NiPtAg2 (space group P4mm) was studied in r²SCAN with spin–orbit coupling, where its orbital moment of Pt for c-axis magnetisation equals 0.100 μ_B and its m_orb(Ni) for M ∥ [110] equals 0.049 μ_B. The 197Au Mössbauer spectrum of Ca3AuN (space group Pnma) was studied in r²SCAN, where its Mössbauer quadrupole splitting of gold equals 0.37 mm/s, its gold electric field gradient (V_zz) equals 3.11 ×10²¹ V/m² and its gold electric field gradient (EFG) asymmetry parameter equals 0.86.